Calculated properties

SnGeSi4 (Imm2); GFN1-xTB (tight binding); incompressibility: 78 GPa
In2GaAl3P6 (#8); PET-OMat-S (machine-learned potential); incompressibility: 72 GPa
NaAs (#123); BLYP; incompressibility: 38 GPa
InGa2SbAs2 (#156); DFT-PBE; incompressibility: 50 GPa
C15 ZrZn2; MACE-MPA-0 (machine-learned potential); incompressibility: 97 GPa
Cs3SbAsBr9 (P3m1); PET-OMat-S (machine-learned potential); incompressibility: 9 GPa
wurtzite InAs (P63mc); AM05; incompressibility: 54 GPa [experiment: InAs (F-43m): bulk modulus = 59.1 GPa (300 K, average of literature values)]
As (Pm-3m); DFT-PBEsol; incompressibility: 91 GPa [experiment: As (R-3m): bulk modulus = 59 GPa]
RuCoNiSi6 (#156); PET-OMat-S (machine-learned potential); incompressibility: 151 GPa
Ca2ScNbO6 (Pmm2); MACE-MPA-0 (machine-learned potential); incompressibility: 83 GPa
ZrPtS4 (#10); PET-OMAD-S+D3(BJ) (machine-learned potential); incompressibility: 53 GPa
Cd2ZnTe3 (#119); DFT-r2SCAN; incompressibility: 43 GPa
GeSi3 (#156); GFN1-xTB (tight binding); incompressibility: 81 GPa
Cr2SbCl (#166); PET-OMat-S (machine-learned potential); incompressibility: 46 GPa
MoRuSi (#216); MACE-MPA-0 (machine-learned potential); incompressibility: 225 GPa
TaW (#65); PET-MAD-S 1.6 (machine-learned potential); incompressibility: 191 GPa